DFT results

[r²SCAN] amorphous In-Ga-Zn oxide (In:Ga:Zn = 1:1:4), In atom (bonded to 4 O; 3.29 Å from the defect) at interstitial H (charge -1; as H on metal; nearest metals Zn at 1.9 Å, In at 1.9 Å, Zn at 2.2 Å, Zn at 2.5 Å and Zn at 3.2 Å) (remark: not checked against measurements; a learned potential made the glass; usually not the lowest form at this charge; includes a lasting rearrangement of the glass; without the cell's charged background, about 0.2 eV higher per unit of positive charge; with the core hole its sign may differ): initial-state ΔBE(In 1s) vs. the In mean in the defect-free film = -0.37 eV, In 1s binding energy shift in the initial-state approximation, relative to the same atom without the defect = -0.42 eV
[r²SCAN] amorphous In-Zn oxide (In:Zn = 5:1), In atom (bonded to 5 O and 1 H; to 5 O without the defect; 2.00 Å from the defect) at an O vacancy holding two H (charge 0; as two H on metals; the missing O was bonded to 3 In; nearest metals In at 2.0 Å, In at 2.3 Å, In at 2.5 Å, Zn at 2.9 Å and In at 3.4 Å) (remark: not checked against measurements; a learned potential made the glass; with the core hole its sign may differ): initial-state ΔBE(In 1s) vs. the In mean in the defect-free film = 0.10 eV, In 1s binding energy shift in the initial-state approximation, relative to the same atom without the defect = -0.27 eV
[r²SCAN] amorphous mixed oxide of indium, gallium and zinc in the atomic proportions 2:3:1, In atom (bonded to 6 O; to 5 O without the defect; 3.38 Å from the defect) at an O vacancy (charge +2; the missing O was bonded to 2 In, 1 Ga and 1 Zn; nearest metals In at 2.3 Å, In at 2.6 Å, Zn at 2.7 Å, Ga at 2.7 Å and In at 3.4 Å) (remark: not checked against measurements; a learned potential made the glass; without the cell's charged background, about 0.2 eV higher per unit of positive charge; with the core hole its sign may differ): initial-state ΔBE(In 1s) vs. the In mean in the defect-free film = 0.41 eV, In 1s binding energy shift in the initial-state approximation, relative to the same atom without the defect = 0.23 eV
[r²SCAN] amorphous In-Ga-Zn oxide (In:Ga:Zn = 3:2:1), In atom (with a share of the trapped electrons; neighbours O at 2.17, 2.18, 2.18 and 2.33 Å; nearest metal Ga at 2.68 Å; 1.81 Å from the defect) at an O vacancy (charge 0; the missing O was bonded to 1 In, 2 Ga and 1 Zn; nearest metals Ga at 1.8 Å, In at 1.8 Å, Zn at 2.5 Å, Ga at 2.5 Å and Ga at 3.5 Å) (remark: not checked against measurements; a learned potential made the glass; with the core hole its sign may differ): initial-state ΔBE(In 1s) vs. the In mean in the defect-free film = 0.36 eV, In 1s binding energy shift in the initial-state approximation, relative to the same atom without the defect = 0.27 eV
[r²SCAN] amorphous In-Ga oxide (In:Ga = 1:1), In atom (bonded to 5 O and 1 H; to 6 O without the defect; 2.01 Å from the defect) at an O vacancy holding one H (charge -1; as H on metal; the missing O was bonded to 2 In and 2 Ga; nearest metals Ga at 1.9 Å, In at 2.1 Å, In at 2.2 Å, Ga at 2.3 Å and Ga at 3.6 Å) (remark: not checked against measurements; a learned potential made the glass; metals trap two of the electrons, and in HSE06 such forms are almost never as stable as charge +1; without the cell's charged background, about 0.2 eV higher per unit of positive charge; with the core hole its sign may differ): initial-state ΔBE(In 1s) vs. the In mean in the defect-free film = -0.27 eV, In 1s binding energy shift in the initial-state approximation, relative to the same atom without the defect = 0.26 eV
[r²SCAN] amorphous In-Ga oxide (In:Ga = 3:1), In atom (bonded to 5 O; to 4 O without the defect; 2.99 Å from the defect) at interstitial H (charge -1; as a hydroxyl; nearest metals In at 2.6 Å, In at 2.6 Å, In at 3.0 Å, In at 3.0 Å and Ga at 3.2 Å) (remark: not checked against measurements; a learned potential made the glass; it may ionize in a larger cell; metals trap two of the electrons, and in HSE06 such forms are almost never as stable as charge +1; includes a lasting rearrangement of the glass; without the cell's charged background, about 0.2 eV higher per unit of positive charge; with the core hole its sign may differ): initial-state ΔBE(In 1s) vs. the In mean in the defect-free film = 0.47 eV, In 1s binding energy shift in the initial-state approximation, relative to the same atom without the defect = 0.22 eV
[r²SCAN] amorphous In₂O₃ (a-In₂O₃), In atom (bonded to 5 O; 3.87 Å from the defect) at interstitial H (charge -1; as H on metal; nearest metals In at 1.9 Å, In at 2.0 Å, In at 2.8 Å, In at 3.0 Å and In at 3.3 Å) (remark: not checked against measurements; a learned potential made the glass; usually not the lowest form at this charge; without the cell's charged background, about 0.2 eV higher per unit of positive charge; with the core hole its sign may differ): initial-state ΔBE(In 1s) vs. the In mean in the defect-free film = 0.28 eV, In 1s binding energy shift in the initial-state approximation, relative to the same atom without the defect = -0.01 eV
[r²SCAN] amorphous mixed oxide of indium, gallium and zinc in the atomic proportions 1:2:1, In atom (bonded to 6 O; 3.55 Å from the defect) at an O vacancy with one H 3.9 Å away (charge -1; as H on metal; the missing O was bonded to 1 In and 2 Ga; the metals nearest to the vacant site are In at 1.4 Å, Ga at 1.7 Å, Zn at 2.2 Å, Ga at 2.8 Å and Zn at 3.6 Å) (remark: not checked against measurements; a learned potential made the glass; metals trap two of the electrons, and in HSE06 such forms are almost never as stable as charge +1; without the cell's charged background, about 0.2 eV higher per unit of positive charge; with the core hole its sign may differ): initial-state ΔBE(In 1s) vs. the In mean in the defect-free film = -0.43 eV, In 1s binding energy shift in the initial-state approximation, relative to the same atom without the defect = 0.05 eV
[r²SCAN] amorphous mixed oxide of indium, gallium and zinc in the atomic proportions 4:2:3, In atom (bonded to 5 O; 2.78 Å from the defect) at an O vacancy with one H 2.7 Å away (charge -1; as H on metal; the missing O was bonded to 1 In, 1 Ga and 1 Zn; the metals nearest to the vacant site are Zn at 1.8 Å, In at 1.8 Å, In at 2.8 Å, In at 2.9 Å and Ga at 3.1 Å) (remark: not checked against measurements; a learned potential made the glass; metals trap two of the electrons, and in HSE06 such forms are almost never as stable as charge +1; without the cell's charged background, about 0.2 eV higher per unit of positive charge; with the core hole its sign may differ): initial-state ΔBE(In 1s) vs. the In mean in the defect-free film = 0.26 eV, In 1s binding energy shift in the initial-state approximation, relative to the same atom without the defect = 0.30 eV
[r²SCAN] amorphous InGaZnO₄ (a-InGaZnO₄), In atom (bonded to 5 O; 3.02 Å from the defect) at an O vacancy holding one H (charge -1; as H on metal; the missing O was bonded to 3 In; nearest metals In at 1.7 Å, In at 1.8 Å, In at 2.2 Å, Zn at 3.1 Å and In at 3.2 Å) (remark: not checked against measurements; a learned potential made the glass; it may ionize in a larger cell; metals trap two of the electrons, and in HSE06 such forms are almost never as stable as charge +1; without the cell's charged background, about 0.2 eV higher per unit of positive charge; with the core hole its sign may differ): initial-state ΔBE(In 1s) vs. the In mean in the defect-free film = 0.43 eV, In 1s binding energy shift in the initial-state approximation, relative to the same atom without the defect = -0.06 eV
[r²SCAN] amorphous In-Ga oxide (In:Ga = 2:1), In atom (bonded to 6 O; 2.93 Å from the defect) at interstitial H (charge -1; as H on metal; nearest metals In at 1.7 Å, In at 2.7 Å, In at 2.9 Å, In at 3.3 Å and In at 3.4 Å) (remark: not checked against measurements; a learned potential made the glass; usually not the lowest form at this charge; includes a lasting rearrangement of the glass; without the cell's charged background, about 0.2 eV higher per unit of positive charge; with the core hole its sign may differ): initial-state ΔBE(In 1s) vs. the In mean in the defect-free film = 0.09 eV, In 1s binding energy shift in the initial-state approximation, relative to the same atom without the defect = 0.05 eV
[r²SCAN] amorphous oxide of In and Zn in the atomic ratio 2:1, In atom (bonded to 5 O; to 6 O without the defect; 2.57 Å from the defect) at an O vacancy with one H 2.5 Å away (charge -1; as H on metal; the missing O was bonded to 4 In; the metals nearest to the vacant site are In at 1.6 Å, In at 1.9 Å, In at 2.4 Å, In at 2.6 Å and Zn at 3.6 Å) (remark: not checked against measurements; a learned potential made the glass; it may ionize in a larger cell; metals trap two of the electrons, and in HSE06 such forms are almost never as stable as charge +1; without the cell's charged background, about 0.2 eV higher per unit of positive charge; with the core hole its sign may differ): initial-state ΔBE(In 1s) vs. the In mean in the defect-free film = 0.20 eV, In 1s binding energy shift in the initial-state approximation, relative to the same atom without the defect = 0.39 eV
[r²SCAN] amorphous mixed oxide of indium, gallium and zinc in the atomic proportions 1:3:2, In atom (with a share of the trapped electrons; neighbours O at 2.09, 2.13 and 2.19 Å; nearest metal Zn at 2.59 Å; 1.83 Å from the defect) at an O vacancy (charge 0; the missing O was bonded to 2 In, 1 Ga and 1 Zn; nearest metals In at 1.8 Å, Zn at 1.9 Å, In at 2.3 Å, Zn at 3.2 Å and Ga at 3.2 Å) (remark: not checked against measurements; a learned potential made the glass; includes a lasting rearrangement of the glass; with the core hole its sign may differ): initial-state ΔBE(In 1s) vs. the In mean in the defect-free film = -0.04 eV, In 1s binding energy shift in the initial-state approximation, relative to the same atom without the defect = 0.27 eV
[r²SCAN] amorphous In-Ga-Zn oxide (In:Ga:Zn = 10:1:1), In atom (bonded to 5 O; 3.80 Å from the defect) at an O vacancy holding one H (charge -1; as H on metal; the missing O was bonded to 4 In; nearest metals In at 2.0 Å, In at 2.4 Å, Zn at 2.6 Å, In at 2.8 Å and In at 2.8 Å) (remark: not checked against measurements; a learned potential made the glass; it may ionize in a larger cell; metals trap two of the electrons, and in HSE06 such forms are almost never as stable as charge +1; includes a lasting rearrangement of the glass; without the cell's charged background, about 0.2 eV higher per unit of positive charge; with the core hole its sign may differ): initial-state ΔBE(In 1s) vs. the In mean in the defect-free film = -0.26 eV, In 1s binding energy shift in the initial-state approximation, relative to the same atom without the defect = 0.04 eV
[r²SCAN] amorphous In-Ga-Zn oxide (In:Ga:Zn = 3:1:1), In atom (bonded to 5 O; 2.90 Å from the defect) at interstitial H (charge -1; as a hydroxyl; nearest metals Zn at 2.6 Å, In at 2.9 Å, In at 2.9 Å, Ga at 3.0 Å and In at 3.1 Å) (remark: not checked against measurements; a learned potential made the glass; it may ionize in a larger cell; metals trap two of the electrons, and in HSE06 such forms are almost never as stable as charge +1; without the cell's charged background, about 0.2 eV higher per unit of positive charge; with the core hole its sign may differ): initial-state ΔBE(In 1s) vs. the In mean in the defect-free film = -0.01 eV, In 1s binding energy shift in the initial-state approximation, relative to the same atom without the defect = 0.09 eV
[r²SCAN] amorphous mixed oxide of indium, gallium and zinc in the atomic proportions 2:1:3, In atom (with a share of the trapped electrons; neighbours O at 2.07, 2.21, 2.27 and 2.46 Å; nearest metal Zn at 2.55 Å; 1.76 Å from the defect) at an O vacancy (charge 0; the missing O was bonded to 1 In and 2 Zn; nearest metals Zn at 1.2 Å, In at 1.8 Å, Zn at 2.5 Å, Zn at 3.3 Å and Zn at 3.3 Å) (remark: not checked against measurements; a learned potential made the glass; with the core hole its sign may differ): initial-state ΔBE(In 1s) vs. the In mean in the defect-free film = 0.27 eV, In 1s binding energy shift in the initial-state approximation, relative to the same atom without the defect = 0.51 eV
[r²SCAN] amorphous In-Ga oxide (In:Ga = 1:2), In atom (with a share of the trapped electrons; neighbours O at 2.06, 2.13, 2.15 and 2.45 Å; nearest metal Ga at 2.82 Å; 1.82 Å from the defect) at an O vacancy (charge 0; the missing O was bonded to 2 In and 2 Ga; nearest metals Ga at 1.5 Å, In at 1.8 Å, In at 2.2 Å, Ga at 2.5 Å and Ga at 3.7 Å) (remark: not checked against measurements; a learned potential made the glass; with the core hole its sign may differ): initial-state ΔBE(In 1s) vs. the In mean in the defect-free film = 0.44 eV, In 1s binding energy shift in the initial-state approximation, relative to the same atom without the defect = 0.17 eV
[r²SCAN] amorphous mixed oxide of indium, gallium and zinc in the atomic proportions 4:1:1, In atom (bonded to 6 O; 3.82 Å from the defect) at interstitial H (charge +1; as a hydroxyl; nearest metals Ga at 2.7 Å, Ga at 2.7 Å, In at 2.8 Å, In at 2.8 Å and In at 3.0 Å) (remark: not checked against measurements; a learned potential made the glass; without the cell's charged background, about 0.2 eV higher per unit of positive charge; with the core hole its sign may differ): initial-state ΔBE(In 1s) vs. the In mean in the defect-free film = 0.33 eV, In 1s binding energy shift in the initial-state approximation, relative to the same atom without the defect = 0.03 eV
[r²SCAN] amorphous In-Ga-Zn oxide (In:Ga:Zn = 3:1:2), In atom (bonded to 5 O; to 6 O without the defect; 2.46 Å from the defect) at an O vacancy (charge +2; the missing O was bonded to 4 In; nearest metals In at 2.3 Å, In at 2.4 Å, In at 2.5 Å, In at 2.6 Å and Ga at 3.5 Å) (remark: not checked against measurements; a learned potential made the glass; without the cell's charged background, about 0.2 eV higher per unit of positive charge; with the core hole its sign may differ): initial-state ΔBE(In 1s) vs. the In mean in the defect-free film = 0.47 eV, In 1s binding energy shift in the initial-state approximation, relative to the same atom without the defect = 0.41 eV
[r²SCAN] amorphous mixed oxide of indium, gallium and zinc in the atomic proportions 5:1:6, In atom (bonded to 6 O; 3.06 Å from the defect) at interstitial H (charge +1; as a hydroxyl; nearest metals Zn at 2.5 Å, Zn at 2.5 Å, Zn at 2.5 Å, Zn at 2.6 Å and Zn at 2.8 Å) (remark: not checked against measurements; a learned potential made the glass; includes a lasting rearrangement of the glass; without the cell's charged background, about 0.2 eV higher per unit of positive charge; with the core hole its sign may differ): initial-state ΔBE(In 1s) vs. the In mean in the defect-free film = 0.39 eV, In 1s binding energy shift in the initial-state approximation, relative to the same atom without the defect = -0.05 eV
[r²SCAN] amorphous oxide of In and Zn in the atomic ratio 1:5, In atom (bonded to 4 O and 2 H; to 5 O without the defect; 1.92 Å from the defect) at an O vacancy holding two H (charge 0; as two H on metals; the missing O was bonded to 2 In and 2 Zn; nearest metals Zn at 1.9 Å, In at 2.2 Å, In at 2.5 Å, Zn at 2.7 Å and Zn at 3.6 Å) (remark: not checked against measurements; a learned potential made the glass; with the core hole its sign may differ): initial-state ΔBE(In 1s) vs. the In mean in the defect-free film = 0.32 eV, In 1s binding energy shift in the initial-state approximation, relative to the same atom without the defect = 0.12 eV
[r²SCAN] amorphous mixed oxide of indium, gallium and zinc in the atomic proportions 2:1:2, In atom (bonded to 4 O; 2.99 Å from the defect) at interstitial H (charge -1; as H on metal; nearest metals Zn at 1.6 Å, Ga at 2.9 Å, In at 3.0 Å, Zn at 3.0 Å and In at 3.5 Å) (remark: not checked against measurements; a learned potential made the glass; usually not the lowest form at this charge; without the cell's charged background, about 0.2 eV higher per unit of positive charge; with the core hole its sign may differ): initial-state ΔBE(In 1s) vs. the In mean in the defect-free film = 0.28 eV, In 1s binding energy shift in the initial-state approximation, relative to the same atom without the defect = -0.13 eV
[r²SCAN] amorphous oxide of In and Zn in the atomic ratio 1:1, In atom (bonded to 4 O and 1 H; to 5 O without the defect; 1.92 Å from the defect) at an O vacancy with one H 3.6 Å away (charge -1; as H on metal; the missing O was bonded to 1 In and 3 Zn; the metals nearest to the vacant site are In at 2.0 Å, Zn at 2.1 Å, In at 2.4 Å, In at 2.6 Å and Zn at 3.1 Å) (remark: not checked against measurements; a learned potential made the glass; it may ionize in a larger cell; metals trap two of the electrons, and in HSE06 such forms are almost never as stable as charge +1; without the cell's charged background, about 0.2 eV higher per unit of positive charge; with the core hole its sign may differ): initial-state ΔBE(In 1s) vs. the In mean in the defect-free film = 0.07 eV, In 1s binding energy shift in the initial-state approximation, relative to the same atom without the defect = 0.12 eV
[r²SCAN] amorphous mixed oxide of indium, gallium and zinc in the atomic proportions 5:1:3, In atom (with a share of the trapped electrons; neighbours O at 2.14, 2.21, 2.25, 2.35 and 2.48 Å; nearest metal In at 2.84 Å; 2.5 Å from the defect) at interstitial H (charge -1; as a hydroxyl; nearest metals In at 2.5 Å, In at 2.5 Å, Zn at 2.5 Å, In at 2.6 Å and In at 2.7 Å) (remark: not checked against measurements; a learned potential made the glass; it may ionize in a larger cell; metals trap two of the electrons, and in HSE06 such forms are almost never as stable as charge +1; includes a lasting rearrangement of the glass; without the cell's charged background, about 0.2 eV higher per unit of positive charge; with the core hole its sign may differ): initial-state ΔBE(In 1s) vs. the In mean in the defect-free film = 0.05 eV, In 1s binding energy shift in the initial-state approximation, relative to the same atom without the defect = -0.03 eV